transition-state theory on optB88-vdW//r2SCAN+rVV10 run on amorphous Al2O3 with 7.2 OH/nm², reaction Mo(C6H6)2 → Mo(C6H6)* + C6H6 at a full inhibitor layer of acetic acid (bound by AcOH + OH* → C2H3O2* + H2O; 5.4 per nm²), less one molecule per cell,, cell footprint 1.11 nm², gas pressure set to 10 Pa (remark: not checked against measurements; a lower path may exist; a structure isn't fully relaxed; an unconfirmed saddle; one patch of a glass that a learned potential made; the reference layer relaxed to a lower form; the separated products may be too high; the slab has a lower form; with estimated vibrations) finished: log10(net TOF / s⁻¹) at 150 °C, without competing reactions = -19.4, log10(net TOF / s⁻¹) at 250 °C, without competing reactions = -15.0, log10(net TOF / s⁻¹) at 350 °C, without competing reactions = -12.1
rev-vdW-DF2//r2SCAN+rVV10 run on silicon (100) surface, initially bare with p(2×2) buckled dimers, after adsorption of 3.4 × 10¹⁴ HF molecules/cm², removal of one surface atom as SiF2(g), 1.18 nm² supercell (remark: not checked against measurements; an upper bound) finished: E_removal (easiest site found, any ligands from the surface) = 4.63 eV
PW6B95-D3(BJ)//ωB97X-D3(BJ) run on bimolecular gas-phase exchange Pt(CH3)2(CO)2 + BH3 → PtH(CH3)(CO)2 + BH2CH3 (remark: not checked against measurements) finished: ΔrH(298 K) = -58.6 kJ/mol
r2SCAN+rVV10 run on a free-standing (110) film of 4 cation layers cut from rutile (P42/mnm) SnO2, 2×1 cell, with 2 × (O replaced by 2 F) on each face per 43 Å² cell (remark: not checked against measurements) finished: specific surface energy (mean of both faces, relative to the crystal and free HF and H2O at 0 K) = 0.1 J/m^2, energy relative to the bulk rutile (P42/mnm) phase and free HF and H2O at 0 K = 18.0 meV per cation, E_sub per substitution of 2 F for one O on the pristine slab, using HF and producing H2O (negative when energetically favoured) = -1.961 eV, magnitude of the vacuum-level step across the film = 0.00 eV, ionisation energy minus that of the adsorbate-free film (taken from the bulk valence band edge, mean of both sides) = 1.56 eV
DFT-HSE06 run on bixbyite In2O3 [Ia-3], vacancy of In, charge -2, spin 1/2, on the In site with 6 O at a mean 2.19 Å, about C1 symmetry, nucleus: O with 4 In at 2.17 to 2.26 Å, 2.73 Å from the atom with the most spin (remark: this charge is never the stable one) finished: smallest-magnitude principal value of the ¹⁷O hyperfine tensor = 3.86 MHz, ¹⁷O A-tensor eigenvalue of intermediate magnitude = 4.07 MHz, principal component of A(¹⁷O) with the largest absolute value = -22.5 MHz, A_iso^core(¹⁷O) = 7.35 MHz
DFT-r2SCAN run on amorphous InGaZnO_x (In/Ga/Zn molar ratio 1/1/2), Zn atom (bonded to 4 O; 3.41 Å from the defect) at interstitial H (charge -1; as H on metal; nearest metals Zn at 1.7 Å, Zn at 1.7 Å, Zn at 2.7 Å, In at 2.9 Å and Zn at 3.0 Å) (remark: not checked against measurements; a learned potential made the glass; usually not the lowest form at this charge; without the cell's charged background, about 0.2 eV higher per unit of positive charge; with the core hole its sign may differ) finished: Zn 1s binding energy shift in the initial-state approximation, relative to the Zn mean in the pristine film = -0.53 eV, Zn 1s BE shift (initial state only, same atom, defective minus pristine) = 0.17 eV
PBEsol on rescaled r2SCAN geometries run on TaP [I41md], free-standing 1.09 nm thick (112) film, 10 atomic layers, unlike faces with the top one Ta-terminated, 300 K, current along [11-1] (remark: not checked against measurements; functionals differ widely on its moments) finished: width-normalised Sharvin conductance GSh/W = 2.44 G₀/nm, area-specific ballistic conductance G_bal/A = 0.175 ×10¹⁵ S/m², ratio of ballistic conductance per cross-sectional area to that of the bulk = 5.59, electrical conductivity normalized to the bulk value for the same constant relaxation time = 2.55
rev-vdW-DF2 run on Si-terminated Mo3Si(110) slab with Cu substituted at one Si site 3.2 Å below the surface finished: vertical offset of Cu above the highest atoms of the clean substrate = -3.23 Å, off-site relaxation distance of copper = 0.01 Å, Cu–Mo nearest-neighbour distance = 2.64 Å, AIM atomic charge q_Cu = -0.41 e, Δr_max (host atoms) = 0.03 Å
DFT-HSE06 run on substrate-free 1L 2H-MoS2 with one C adatom (remark: the same atoms are lower as another defect; such values missed their lab check) finished: charge-state transition level (1−/0) referenced to the VBM = 2.28 eV, charge-state transition level (1−/0) under the CBM = -0.06 eV, ε(0/-1) vs. vacuum = -4.09 eV
DFT-r2SCAN run on amorphous InGaZnO_x (In/Ga/Zn molar ratio 2/1/2), In atom (bonded to 6 O; 3.47 Å from the defect) at interstitial H (charge -1; as H on metal; nearest metals Zn at 1.7 Å, Zn at 1.7 Å, In at 2.7 Å, In at 3.2 Å and Zn at 3.4 Å) (remark: such values missed their lab check, which had only other elements; a learned potential made the glass; usually not the lowest form at this charge) finished: indium-115 quadrupolar coupling C_Q = -228 MHz, EFG asymmetry parameter η = 0.71
B3LYP-D4/C-PCM run on intermediate IM1 of aqueous-phase Si-N bond hydrolysis facilitated by H3PO4 in the Si3N4 model cluster SiH(OH)2-NHSiH3, 3 further explicit waters, etchant at 1 mol/L, associative path; at this point: adduct finished: length of the Si–N bond to the leaving group = 1.978 Å
RPBE run on ZrAl [Cmcm, #63], vacant Zr site (VZr) (remark: not checked against measurements; its lowest form is Al vacancy plus Al on Zr's site) finished: Eb for Al vacancy and Al on Zr's site (energy released on pairing) = 0.56 eV
ωB97X-D3(BJ) run on gas-phase silylation MoHCp(CO)3 + SiH4 → Mo(SiH3)Cp(CO)3 + H2 finished: r(Mo–H) of the reacting bond in the first reactant = 1.70 Å, Mayer bond order in reactant 1 of the Mo–H bond involved in the reaction = 0.72, Hirshfeld charge of Mo in the first reactant = 0.30 e, length of the reacting H–Si bond in the second reactant = 1.48 Å, second-reactant Mayer bond order for the H–Si bond that undergoes reaction = 0.96
transition-state theory with Eckart tunneling on ωB97M-V//ωB97X-D3(BJ) run on bimolecular gas-phase exchange RhCl(CO)2 + SiH2I2 → RhI(CO)2 + SiH2ClI (remark: not checked against measurements; overstated, as the saddle lies below the reactants) finished: high-pressure-limit log₁₀(reaction efficiency per collision) at 100 °C = 0.0, high-pressure-limit log₁₀(reaction efficiency per collision) at 200 °C = -0.3, high-pressure-limit log₁₀(reaction efficiency per collision) at 300 °C = -1.2, high-pressure-limit log₁₀(reaction efficiency per collision) at 400 °C = -2.0
r2SCAN ΔSCF on r2SCAN+rVV10 geometries run on adsorbate-free CoSi2(111) cut to expose an intact Si-Co-Si sandwich layer, C atom (in C2H5; bonded to 3 H and C; one of 2 alike) of reacted AlEt3 (split into C2H5Al (on Co and Si) and 2 × C2H5 (on Si)), surface coverage 0.91 nm⁻² (remark: not checked against measurements; other products may be lower) finished: core-level C 1s binding-energy shift (relative to C bonded to 3 H and C in gaseous AlEt3, after adding the adsorbate-free surface's work function) = -0.91 eV, initial-state part of the C 1s shift (relative to C bonded to 3 H and C in gaseous AlEt3, after adding the adsorbate-free surface's work function) = 1.05 eV, final-state (screening) part of the C 1s shift (relative to C bonded to 3 H and C in gaseous AlEt3, after adding the adsorbate-free surface's work function) = -1.96 eV
PBEsol on r2SCAN geometries run on platinum [Fm-3m, #225], (111) intrinsic stacking fault, εxx = εyy = −2%, with x and y in the plane (remark: not checked against measurements) finished: fault energy per unit area = 239 mJ/m²
r2SCAN+rVV10 run on H-covered Si(001)-2×1, with one P atom just under the site, reaction Ge2H6(g) + H* → GeH3* + GeH4(g) (exchange with a surface group; the two bonds swap partners) at a surface Si atom, 2.36 nm² supercell (remark: not checked against measurements) finished: E_ads of the unreacted molecule (negative = bound) = -0.33 eV, reaction energy from separated reactants to separated products = -0.14 eV, product-complex energy relative to the separated reactants (products adsorbed, not yet desorbed) = -0.35 eV, E_des of the gaseous product = 0.21 eV
RPBE//rev-vdW-DF2 run on reaction Al(C2H5)2(dmap)* → Al(C2H5)(dmap)* + C2H5* on Al-terminated θ-CuAl2(001), dmap: 1-dimethylamino-2-propoxide (remark: this method puts whole depositions too far uphill) finished: reaction energy E_rxn, non-interacting separate adsorbates = -0.53 eV
HSE06 on r2SCAN geometries run on a-InZnO (In:Zn = 1:2), O atom (bonded to 2 In and 2 Zn; 2.57 Å from the defect) at an O vacancy holding one H (charge +1; as H on metal; the missing O was bonded to 1 In and 2 Zn; nearest metals Zn at 1.9 Å, In at 2.0 Å, Zn at 2.0 Å, In at 3.2 Å and Zn at 3.3 Å) (remark: such values missed their lab check; a learned potential made the glass) finished: ¹⁷O quadrupolar coupling constant C_Q = 2.19 MHz
RPBE on r2SCAN geometries run on β-Si3N4(0001) covered with NH2 (6.0 nm⁻²) and NH (6.0 nm⁻²), recoil ejection of H from the surface, PKA: outermost H with 1 H–N bond to the surface, direction: outward normal, cell: 1.50 nm², temperature: 0 K (remark: not checked against measurements) finished: energy cost of removing a neutral hydrogen atom with all atomic positions fixed = 4.76 eV
RPBE//rev-vdW-DF2 run on elementary step cyclo[CH2CH2CH2CH2CH]* → cyclo[CH2CH2CH2CHCH]* + H* on the N/Ti-terminated TiN(100) surface (remark: not checked against measurements) finished: reaction energy E_rxn, non-interacting separate adsorbates = 0.58 eV
r2SCAN + Boltzmann transport with a constant mean free path run on YRu2P2 [I4/mmm, #139], r2SCAN lattice parameters and atomic positions (remark: not checked against measurements) finished: transverse orbital magnetoresistance Δρ/ρ at Bλ = 100 T nm (averaged over three axes) = 0.80 %, transverse orbital magnetoresistance Δρ/ρ at Bλ = 1000 T nm (averaged over three axes) = 17 %, longitudinal orbital MR ratio [ρ(B) − ρ(0)]/ρ(0) at Bℓ = 100 T nm, three-axis mean = 0.47 %, longitudinal orbital MR ratio [ρ(B) − ρ(0)]/ρ(0) at Bℓ = 1000 T nm, three-axis mean = 10 %
harmonic transition-state theory on RPBE//rev-vdW-DF2 run on CHCHC* dissociation into CHC* and CH* on N-precovered Rh(111) (4.0 N/nm²), supercell area of 1.01 nm² finished: log10(kf/s⁻¹) at 200 °C = 0.8, log10(kf/s⁻¹) at 300 °C = 3.1, log10(kf/s⁻¹) at 400 °C = 4.6, base-10 logarithm of the per-site reverse rate constant in s⁻¹ at 300 °C and unit coverages = 4.3
DFT-r2SCAN run on Al [Fm-3m], free-standing 0.59 nm diameter [111] nanowire, 12 atoms per repeat finished: fractional coordination loss 1 − ⟨Z⟩/Z_bulk of the ideal cut (neighbors within 3.38 Å) = 46 %, undercoordinated atom fraction (as cut, before relaxation) = 100 %
r2SCAN+rVV10 run on Si4O5N2 glass, one CO2 molecule, at the saddle point of the bottleneck found in one amorphous cell, encircled by 8 Si, 3 N and 5 O atoms, centered 1.88 Å from the closest unperturbed network atom, C and O making the closest contact at 2.39 Å (remark: a learned potential made the glass; for the intact gas, which may also react with the glass) finished: net Bader charge on the molecule = -0.06 e, maximum bond length in the molecule = 1.172 Å, largest single-atom displacement of the glass network = 0.53 Å, strain energy stored in the glass = 0.51 eV
transition-state theory on r2SCAN+rVV10 run on α-cristobalite SiO2(101) with 4.9 Q3 silanols (single Si-OH) per nm², reaction O-AlMe2* + H → O-AlMe* + CH4 (ligand's removal by a hydrogen atom; following O-H* + AlMe3 → O-AlMe2* + CH4; the grafted Al is bonded to one O and one OH of the surface), 1.63 nm² supercell (remark: not checked against measurements) finished: base-10 logarithm of the per-site rate (s⁻¹, per free site) of barrier crossing from the gas at 1 Torr and 100 °C = -4.4, base-10 logarithm of the per-site rate (s⁻¹, per free site) of barrier crossing from the gas at 1 Torr and 200 °C = -2.5, base-10 logarithm of the per-site rate (s⁻¹, per free site) of barrier crossing from the gas at 1 Torr and 300 °C = -1.3, base-10 logarithm of the per-site rate (s⁻¹, per free site) of barrier crossing from the gas at 1 Torr and 400 °C = -0.5
r2SCAN + T-matrix and Boltzmann transport run on wurtzite AlN [P63mc], vacancy on Al's site, charge -3, no free-carrier scattering, averaged over directions (remark: this method missed its lab check on dopants that give free carriers; the defect's scattering is probably a little low; a lower structure may have been missed; this charge state may not be the stable one) finished: phononic thermal conductivity at 300 K with 1 × 10¹⁷ defects per cubic centimeter = 344 W/(m·K), κ_lat(300 K) at a defect concentration of 1×10¹⁸ cm⁻³ = 336 W/(m·K), lattice thermal conductivity (LTC) with 1 × 10^19 defects/cm^3 at T = 300 K = 280 W/(m·K), lattice thermal conductivity κL (300 K, 1e20 defects/cm³) = 139 W/(m·K), κL at 300 K with 1 × 10²¹ defects/cm³ = 43.9 W/(m·K)
r2SCAN+rVV10 run on clean Si(001)-(2×1) surface, reaction SiH4(g) → SiH3* + H* (dissociative adsorption) at the two atoms of one dimer (bare Ge and bare Ge), 2.36 nm² supercell (remark: this method missed its lab check on barriers) finished: barrier height referenced to the adsorbed state = 0.55 eV, apparent activation energy (TS relative to the separated reactants) = 0.14 eV, backward reaction barrier = 1.78 eV, max(Ej − Ei) over all states i and later states j of the reaction path = 0.55 eV
transition-state theory on r2SCAN+rVV10 run on clean (110) facet of W, reaction Mo(NtBu)2(NMe2)2 → C12H29MoN4* + H* (by C-H scission; Mo(NtBu)2(NMe2)2 = bis(tert-butylimido)bis(dimethylamido)molybdenum), cell footprint 1.48 nm², gas pressure set to 10 Pa (remark: this method missed its lab check on sticking probabilities; with estimated vibrations) finished: Arrhenius activation energy of the reaction from the adsorbed state at 250 °C = 0.28 eV, log10 of the pre-exponential factor for the reaction from the adsorbed state in s⁻¹ at 250 °C = 13.1, common logarithm of the forward reaction rate coefficient (per second, from the adsorbed state) at 250 °C = 10.5, log10 kr (reverse reaction, kr in s⁻¹) at 250 °C = -1.2, log10 of the reactive uptake coefficient at 250 °C = 0.0
ωB97M-V//ωB97X-D3(BJ) run on gas-phase dissociation GeCl3(O2CH)⁺ → GeCl3 + O2CH⁺ (rearranged) (remark: not checked against measurements) finished: ΔE of dissociation at 0 K = 0.82 eV
DFT-PBEsol run on Zn adatom on Zn(0001) (remark: the same calculation in r2SCAN+rVV10 missed its lab check on barriers) finished: activation energy for adatom hopping along the easiest direction = 0.013 eV
rev-vdW-DF2 run on Mo(CO)3 adsorbed on Si-terminated t-MoSi2(112) (remark: this method missed its lab check) finished: formation energy referenced to solid Mo and gas-phase CH4, H2O and H2 = 3.74 eV